{"formula": "GaN", "case": "Mn_Ga-V_N complex, charge 0, spin 5/2, about Cs symmetry, nucleus: Ga with 4 N at 1.91 to 1.95 Å, 3.16 Å from the atom with the most spin", "xc": "hybrid DFT (HSE06)", "remark": "the isotropic part lacks core polarization", "principal ⁶⁹Ga hyperfine value (smallest in size) [MHz]": 9.08, "principal ⁶⁹Ga hyperfine value (middle in size) [MHz]": 9.76, "principal ⁶⁹Ga hyperfine value (largest in size) [MHz]": 11.4}